amorphous In-Ga-Zn-O (In:Ga:Zn = 2:1:2), O atom (bonded to 3 In and 1 Zn; 3.64 Å from the defect) at an O vacancy (charge +2; the missing O was bonded to 3 In; nearest metals In at 2.2 Å, In at 2.9 Å, In at 3.0 Å, Zn at 3.1 Å and Ga at 3.6 Å); r²SCAN (remark: such values missed their lab check; a learned potential made the glass); quadrupole coupling C_Q of ¹⁷O -4.07 MHz; field-gradient asymmetry η 0.68